Simulation summary

compound	symmetry	system	theory	remark	result	measured
α-GeTe	R3m	(11-20) surface, 12.7 Å film	HSE06@PBE	-	VBM depth below vacuum 5.00 eV	-
α-SnS	Pnma	(010) surface, 8.0 Å film	optB88-vdW	-	surface energy 0.55 J m⁻²	-
orthorhombic CaCl2	Pnnm	Sb-for-Ca substitution, Sb doping level: 25%	PW91	-	net spin magnetization integrated over the cell 1 μB; largest local spin magnetic moment μ_spin 0.364 μB	-
triclinic Hf7ZrCN7	P1	neutral N-site vacancy (site 6 of 7), supercell size: 32 atoms	PBEsol	-	mean radial shift ⟨Δr⟩ of the defect's first neighbours (negative if inward) 0.039 Å; largest displacement magnitude among host-lattice atoms 0.077 Å	-
Zn2PI	-	two-dimensional structure	HSEsol	doubtful	VBM depth below vacuum 4.99 eV	-
α-MoO3	-	two-dimensional structure, number of layers: 2	PBE	-	VBM depth below vacuum 8.44 eV	MoO3 (Pnma): ionisation energy 9.5 eV
hexagonal TiMoSe2Te2	P-6m2	As-for-Se substitution, -0.8% biaxial strain in the (0001) plane (indexed on the ordered cell), 1 in 8	PBE+D3(BJ)	doubtful: the average over energy may be far from the value at the Fermi level itself, and can even change the other way	density of states within about 0.4 eV of the Fermi energy 0.624 states/eV per atom	-
monoclinic La2SeO6	C2/c	-	MACE-MPA-0+D3(BJ) (machine-learned potential)	-	Debye temperature from elastic constants 361.8 K	-
tetragonal PbSn4Se5(100) slab	I4/mmm	film 6.3 angstroms in thickness	HSE03	-	calculated Eg 0.00 eV	-
Ag2S	Cmcm	(010) surface, 6.9 Å film	r2SCAN	-	electron affinity χ 3.98 eV	Ag2S (P21/c): electron affinity 3.66 eV
triclinic Sn2GeSiO8	P-1	-	MACE-MPA-0+D3(BJ) (machine-learned potential)	-	E_f -2.11 eV atom⁻¹	-
monoclinic ordered Sn0.5Si0.5O2	P21/c	-	PBEsol	-	shortest interatomic distance d_min 1.742 Å	-
cubic CsKCd2Cl6	Fm-3m	-	revPBE+D3(BJ)	-	Debye temperature from elastic constants 230.1 K	-
vacancy-ordered double perovskite Cs2TeCl6	-	-	PBEsol	-	hole conductivity effective mass (directional harmonic mean) 2.076 m_e	-
orthorhombic PbGePBr	Pmn21	-	LDA	-	calculated max. energy gap near EF 0.450 eV; calculated gap between the highest occupied and lowest unoccupied levels 0.450 eV	-
rhombohedral AlInO3(11-20) slab	R3c	film 7.7 angstroms in thickness	r2SCAN	-	VBM depth below vacuum 6.78 eV	-
monoclinic SnSi3Ge2C2	Cm	-	PBEsol	doubtful: the cell and its end members may not have kept one structure	enthalpy of mixing ΔH_mix from the Cm end members SnSi3Ge4 and SnSi3C4 39.59 meV atom⁻¹	-
Li2SnWO6	R3	-	r2SCAN	-	calculated max. energy gap near EF 3.257 eV; calculated gap between the highest occupied and lowest unoccupied levels 3.257 eV	-
anti-CdI2-type Ta2C	-	-	PBEsol	-	density of states within about 0.4 eV of the Fermi energy 0.302 states/eV per atom	-
orthorhombic FeNiB(110) slab	Fmmm	film 3.6 angstroms in thickness	r2SCAN	-	density of states within about 0.2 eV of the Fermi energy 0.661 states/eV per atom; degree of spin polarisation around EF -49.47 %; largest local spin magnetic moment μ_spin 2.916 μB	-
CoPd2Ni	Pmm2	(110) surface, 10.6 Å film	EAM (force field)	-	surface energy 1.59 J m⁻²	-
SnSi2O6	C2	In substituting for Sn, 1 in 4	r2SCAN	-	net spin magnetization integrated over the cell 1 μB; largest local spin magnetic moment μ_spin 0.125 μB	-
rhombohedral SbGaSe2Te	R3m	-	WC	-	calculated Eg 0.00 eV	-
PbSnSTe	R3m	-	PET-OMat-S (machine-learned potential)	-	stiffness matrix element C44 11.65 GPa; Poisson's ratio from the Hill-averaged bulk and shear moduli 0.336; longitudinal wave velocity of the polycrystalline aggregate 2.747 km/s; transverse acoustic velocity vT in polycrystalline form 1.364 km/s; Debye temperature from elastic constants 146.7 K	-